Simulation summary

| Crystal | Symmetry | Case | Functional | Remark | Result |
|---|---|---|---|---|---|
| wurtzite gallium nitride | - | Fe-In pair (FeGa–InGa), charge 0, spin 5/2, about Cs symmetry, nucleus: Ga with 4 N at 1.94 to 1.95 Å, 3.17 Å from the atom with the most spin, mean of 2 alike | r²SCAN on HSE06 geometries | - | e²qQ/h for ⁶⁹Ga -2.24 MHz; net spin within the atom's Voronoi cell 0.010 electrons |
| α-Al2O3 | R-3c | C on O's site next to Ga on Al's site, charge +3, spin 1/2, about C1 symmetry, nucleus: Ga with 5 O at 1.91 to 2.05 Å and 1 C at 2.12 Å, part of the defect, 2.12 Å from the atom with the most spin | PBEsol on HSE06 geometries | - | e²qQ/h for ⁶⁹Ga 18.7 MHz; net spin within the atom's Voronoi cell 0.037 electrons |
| monoclinic gallium oxide | - | Ge-Zn pair (GeGa–ZnGa), charge +1, spin 1/2, on the Ga site with 4 O at a mean 1.84 Å and the Ga site with 4 O at a mean 1.84 Å, about C1 symmetry, nucleus: Ga with 6 O at 1.93 to 2.07 Å, 2.03 Å from the atom with the most spin | hybrid DFT (HSE06) | the sign means little, as η is near 1 | e²qQ/h for ⁶⁹Ga 11.1 MHz; ηQ 0.93 |
| IGZO | #10 | Rh substitutional on Ga (RhGa), Ga and Zn ordered in rows, charge -1, spin 1/2, about Cs symmetry, nucleus: Ga with 5 O at 1.92 to 1.98 Å, 3.1 Å from the atom with the most spin | DD-PBE0 on HSE06 geometries | - | e²qQ/h for ⁶⁹Ga -13.0 MHz; net spin within the atom's Voronoi cell 0.000 electrons |
| bixbyite indium oxide | - | Ga-Mo pair (GaIn–MoIn), charge +1, spin 1, on the In site with 6 O at a mean 2.18 Å and the In site with 6 O at a mean 2.19 Å, about C1 symmetry, nucleus: Ga with 6 O at 2.00 to 2.24 Å, part of the defect, 3.35 Å from the atom with the most spin | hybrid DFT (HSE06) | - | e²qQ/h for ⁶⁹Ga 18.4 MHz; ηQ 0.34; net spin within the atom's Voronoi cell 0.009 electrons; s-orbital spin population in the atom's PAW sphere 0.006 electrons; l = 1 component of the spin population in the atom's PAW sphere 0.003 electrons |
| monoclinic ZrO2 | P21/c | Ga on Zr's site next to a vacancy of O, charge 0, spin 1/2, on the O site with 3 Zr at a mean 2.09 Å, about C1 symmetry, nucleus: Ga with 5 O at 1.91 to 2.10 Å, part of the defect, 4.29 Å from the atom with the most spin | PBEsol on HSE06 geometries | this charge is never the stable one | e²qQ/h for ⁶⁹Ga 26.5 MHz; net spin within the atom's Voronoi cell 0.118 electrons |
| alpha-quartz silica | - | Ga-Cu pair (Ga_Si–Cu_i), charge +1, spin 1/2, about C1 symmetry, nucleus: Ga with 4 O at 1.74 to 1.91 Å, part of the defect, 2.8 Å from the atom with the most spin | PBEsol on HSE06 geometries | the sign means little, as η is near 1 | e²qQ/h for ⁶⁹Ga 47.1 MHz |